Simulation summary

crystal  case  method  remark  result
monoclinic Ga2O3  As_Ga defect, Ga site with 4 O ligands, mean bond length 1.84 Å, net spin moment 0 μB when the charge is +2 and 1 μB when it is +1  HSE06  one charge is never the lowest (negative U); the host also self-traps holes; such values missed their lab check  emission width at 0 K (hole capture at charge +1) 0.68 eV
non-crystalline InGaZnO4 formed by cooling at 3 kelvin per picosecond  O atom (bonded to 2 Ga and 2 Zn; 2.75 Å from the defect) at an O vacancy (charge +2; the missing O was bonded to 1 Ga and 2 Zn; nearest metals Zn at 2.1 Å, Ga at 2.1 Å, Zn at 2.9 Å, In at 2.9 Å and Ga at 3.1 Å)  r2SCAN  such values missed their lab check; a learned potential made the glass; includes a lasting rearrangement of the glass  quadrupole coupling C_Q of ¹⁷O -2.52 MHz; field-gradient asymmetry η 0.32
a shorted capacitor of wurtzite Al0.67Sc0.33N (0001) between Mo(110) electrodes  8 cation planes thick, ordered alloy with zigzag chains of the rarer cation, bcc Mo strained to fit the film, abrupt single-domain model, polarized from bottom to top, with one N vacancy in the layer of cation plane 7 from the bottom, one per 83 Å², neutral cell, planes counted from the interface that the polarization points away from  r2SCAN+rVV10  not checked against measurements  density of states at the Fermi level in cation plane 7 0.014 per eV per cation; density of states at the Fermi level in cation plane 8 0.063 per eV per cation
hydroxylated monoclinic HfO2(-111), with 2.3 terminal OH, 2.3 bridging OH and 2.3 H2O per nm²  C atom (bonded to 2 H, N and C; one of 4 alike) of intact adsorbed Hf(NEtMe)4, coverage 0.76 per nm²  HSE06 ΔSCF on r2SCAN+rVV10 geometries  not checked against measurements; at best metastable, as a reacted form is lower; a bond of the surface opens  core-level C 1s binding-energy shift (relative to C bonded to 2 H, N and C in gaseous Hf(NEtMe)4) -0.81 eV
nitrogen ingress at the Si/Ti-terminated (210) face of TiSi  axes b < c < a, 1.0 N atoms/nm², from its most stable site up to 2.15 Å deep to that 2.15 to 4.3 Å deep  BEEF-vdW on rescaled rev-vdW-DF2 geometries  not checked against measurements  overall barrier (without zero-point energy) 1.43 eV
transition structure for formation of SnH2 and SiH3Cl via gas-phase ligand exchange of SnHCl with SiH4  along the singlet reaction coordinate  ωB97X-D3(BJ)  -  magnitude of the imaginary frequency 343 cm-1; Sn-Si distance (additional bond between the two reactants) 3.19 Å; Sn-Si Mayer bond order (additional bond between the two reactants) 0.20; total Hirshfeld charge on the first reactant's atoms 0.04 e
OH/H-terminated Ge(100)-(2×1) (one of each per dimer, all OH on the same side of the dimer row)  adsorbed product of the step O-H* + AlCl3 → O-AlCl2* + HCl, adsorbed at an areal density of 0.78/nm²  r2SCAN on r2SCAN+rVV10 geometries  the product may have lower forms  shift of the vacuum level by the adsorbate (relative to the adsorbate-free surface) 0.74 eV
Mg-W co-doped wurtzite GaN with 12.5% Mg and 4.17% W on the cation sites  unstressed single-domain crystal, disorder represented by a single Ga40Mg6W2N48 quasirandom cell  PBEsol  the same calculation in r2SCAN+rVV10 missed its lab check  piezoelectric constant d33 4.3 pm/V; piezoelectric constant d31 -1.9 pm/V; piezoelectric constant d15 -3.2 pm/V; piezoelectric constant d33,f of a clamped film (along c) 3.08 pm/V
neutral complex [Ag(C2H7NO)(OH)] in water  linear, singlet, ligand bound by 1 amine N, protonated at alcohol O; ligand, in any protonation state: ethanolamine  B3LYP-D4/C-PCM with no outer waters  -  O-H bond length of the most positive H 0.970 Å; zero-point energy 294.1 kJ/mol; coordination number of Ag 2
the reaction Al(CH3)2Cl* → Al(CH3)2* + Cl* on Al-terminated Al3Ta(110) precovered with 8.6 C per nm²  1.4 nm² cell  harmonic transition-state theory on r2SCAN+rVV10//rev-vdW-DF2  the same calculation in rev-vdW-DF2 missed its lab check on clean surfaces' barriers; the surface itself rearranges; an adsorbed state may be short-lived; it may split as it lands; the layer has a lower arrangement that the search missed; may include a further rebuilding of the surface; further bonds break past the saddle  log10 of the forward rate constant in s⁻¹ (200 °C) 7.1; log10 of the forward rate constant in s⁻¹ (300 °C) 8.2; log10 of the forward rate constant in s⁻¹ (400 °C) 8.9
gas-phase ligand exchange Rh(hfac)(CO)2 + SiH(CH3)3 → RhH(CO)2 + Si(CH3)3(OC(CF3)(CHC(CF3)(O)))  hfac: hexafluoroacetylacetonate  ωB97X-D3(BJ)  -  reaction entropy at 298 K and 1 bar 43.8 J/(mol K); zero-point contribution to the reaction enthalpy -6.7 kJ/mol
pristine GaAs(110) surface  reaction NH3 → NH2* + H* (dissociative adsorption), lateral cell area of 1.35 nm²  rev-vdW-DF2//r2SCAN+rVV10  not checked against measurements  adsorption energy before reaction (negative if bound) -1.14 eV; reaction energy (from the separated reactants to the product) 0.37 eV; reaction energy (from the separated reactants to the product, at the best site found) -0.04 eV
Zn-on-Hf substitutional defect near the amorphous HfO2/amorphous InGaZnO4 heterointerface  layer: amorphous HfO2, distance from interface 2: 1.3 Å, bonded atoms: 6 O  HSE06  one site in one model  net spin moment (charge state -2) 0.00 μB; length of the Zn atom's shortest bond, to O (charge state -2) 1.981 Å; intrinsic atomic orbital (IAO) charge of the Zn atom (charge state -2) 1.52 e
low quartz (SiO2)  B_Si-Ge_Si pair, N↑ − N↓ equivalent to 1 μB at q = -2 and 0 μB at q = -3, higher-lying local minimum at q = -2  DD-r2SCAN  it has rearranged away from the named sites; one charge is never the lowest (negative U); the pair isn't bound at some charges; an unsure charge correction; such values missed their lab check  relaxation energy (charge -2, from the geometry of charge -3) 1.48 eV; Huang Rhys factor (charge -2, from the geometry of charge -3) 35; effective phonon energy (charge -2, along the -2/-3 configuration coordinate) 36 meV; relaxation energy (charge -3, from the geometry of charge -2) 1.59 eV; Huang Rhys factor (charge -3, from the geometry of charge -2) 36; effective phonon energy (charge -3, along the -2/-3 configuration coordinate) 37 meV
Zr_Mo+O_S complex, two substituents on neighbouring sites, in isolated free-standing monolayer 2H-MoS2  -  r2SCAN+rVV10  -  most stable charge with Fermi level in mid gap -1 e
polar Pca2₁ HfO2 with cation-site fractions of 6.25% Ca and 12.5% Nb  stress-free, one Hf26Nb4Ca2O64 SQS, most favourable unconstrained ferroelectric reversal path identified in a cell of 32 f.u.  HSE06 on r2SCAN+rVV10 geometries  not checked against measurements  switching barrier 39.4 meV per formula unit